{"compound": "tetragonal ordered Sn0.75Ge0.25O2", "space_group": "I-42m", "system": "external pressure of 15 GPa", "method": "PBEsol", "volume [Å³ per atom]": 10}
{"compound": "orthorhombic TaNb2N3", "space_group": "Amm2", "system": "uniaxial strain ε = -2% along [100]", "method": "MACE-MPA-0 (machine-learned potential)", "volume [Å³ per atom]": 11}
{"compound": "Sn2SSe", "space_group": "P3m1", "system": "on the lattice of Pb2SSe", "method": "PBEsol", "lowest optical phonon at the zone centre (negative if imaginary) [cm⁻¹]": 36.63}
{"compound": "rhombohedral Cu2NiWO6", "space_group": "R3", "method": "PET-OMat-S (machine-learned potential)", "remark": "without LO-TO splitting", "highest zone-center phonon [cm⁻¹]": 735}
{"compound": "WMo2ReS8", "space_group": "Pmm2", "method": "GFN1-xTB (tight binding)", "remark": "doubtful: it relaxed to a cell whose proportions differ from the given one's by over 8%", "density of states within about 0.4 eV of the Fermi level [states/eV per atom]": 0.213}
{"compound": "trigonal YGaN2", "space_group": "P3m1", "system": "using the InGaN2 cell parameters", "method": "PBE", "mean distance to the nearest neighbour [Å]": 1.996, "mean distance from the Y site to its 4 nearest neighbours [Å]": 2.167}
{"compound": "tetragonal NaBrF", "space_group": "I4/mmm", "method": "HSE03", "calculated band gap [eV]": 1.8}
{"compound": "rhombohedral TaNb2WCo8", "space_group": "R3m", "system": "FM", "method": "LAK", "density of states within about 0.4 eV of the Fermi level [states/eV per atom]": 0.876, "spin polarisation near the Fermi level [%]": -20.80, "largest spin moment on one atom [μB]": 1.856}